* amorphous InGaZnO4 of low density (5.53 g/cm³), O atom (bonded to 1 In, 1 Ga and 2 Zn; 3.08 Å from the defect) at an O vacancy holding two H (charge +2; as one H on metal and a hydroxyl; the missing O was bonded to 2 In, 1 Ga and 1 Zn; nearest metals Ga at 1.7 Å, Zn at 2.0 Å, In at 2.6 Å, In at 2.9 Å and Ga at 3.1 Å): r²SCAN (remark: such values missed their lab check; a learned potential made the glass; the sign means little, as η is near 1) quadrupole coupling C_Q of ¹⁷O 1.35 MHz, field-gradient asymmetry η 0.98